formula & case & functional & remark & molecular ΔE_ads (negative for binding) [eV] \\
\hline
non-crystalline Si3N4 with 4.3 surface NH2 and 4.3 surface NH per square nanometer & RuO4 adsorbed on a full inhibitor layer of butanal (bound by butanal → C4H8O*; 0.9 per nm²), slab cell with a surface area of 1.16 nm² & optB88-vdW//r2SCAN+rVV10 & not checked against measurements; one patch of a glass that a learned potential made; the slab has a lower form & -0.83 \\
a-SiO2 with an OH site density of 4.1 sites/nm² & tetrakis(dimethylamido)hafnium adsorbed on a full inhibitor layer of 1,2,4-triazole (bound by triazole + OH* → C2H2N3* + H2O; 3.4 per nm²), slab cell with a surface area of 1.45 nm² & HSE06-D3(BJ)//r2SCAN+rVV10 & not checked against measurements; one patch of a glass that a learned potential made; the slab has a lower form & -0.98 \\
clean Ru(0001) surface & methoxo(methyl)bis(methylcyclopentadienyl)hafnium adsorbed on a full inhibitor layer of butylphosphonic acid (bound by BuPO3H2 → PC4H10O3* + ½ H2; 5.7 per nm²), slab cell with a surface area of 1.57 nm² & r2SCAN+rVV10 & not checked against measurements; the reference layer relaxed to a lower form & -0.67 \\
pristine TiN(100) & RuO4 adsorbed on a full inhibitor layer of 1,2,4-triazole (bound by triazole → C2H2N3* + ½ H2; 5.6 per nm²), less one molecule per cell,, slab cell with a surface area of 1.78 nm² & optB88-vdW//r2SCAN+rVV10 & not checked against measurements & -4.82 \\
bare Cu(111) & trichloro(cyclopentadienyl)hafnium adsorbed on a full inhibitor layer of aniline (bound by aniline → C6H6N* + ½ H2; 5.4 per nm²), 1.48 nm² cell & optB88-vdW//r2SCAN+rVV10 & not checked against measurements & -0.60 \\
clean W(110) surface & (cyclopentadienyl)tris(dimethylamido)hafnium adsorbed on a full inhibitor layer of hexanethiol (bound by HexSH → C6H13S* + ½ H2; 6.1 per nm²), slab cell with a surface area of 1.48 nm² & r2SCAN+rVV10 & not checked against measurements & -0.44 \\
a-HfO2 with an OH site density of 6.7 sites/nm² & MoO2Cl2 adsorbed on a full inhibitor layer of butylphosphonic acid (bound by BuPO3H2 + OH* → PC4H10O3* + H2O; 3.3 per nm²), slab cell with a surface area of 1.19 nm² & HSE06-D3(BJ)//r2SCAN+rVV10 & not checked against measurements; includes a rearrangement of the surface; one patch of a glass that a learned potential made; the reference layer relaxed to a lower form & -0.82 \\
clean Mo(110) surface & MoCl5 adsorbed on a full inhibitor layer of N,N-dimethylaniline (bound by PhNMe2 → C8H10N* + ½ H2; 2.0 per nm²), less one molecule per cell,, slab cell with a surface area of 1.54 nm² & r2SCAN+rVV10 & not checked against measurements & -6.77 \\
a-Al2O3 with an OH site density of 7.2 sites/nm² & MoO2Br2 adsorbed on a full inhibitor layer of acetic acid (bound by AcOH + OH* → C2H3O2* + H2O; 5.4 per nm²), slab cell with a surface area of 1.11 nm² & ωB97M-V//r2SCAN+rVV10 & not checked against measurements; one patch of a glass that a learned potential made; the reference layer relaxed to a lower form; the slab has a lower form & -1.04 \\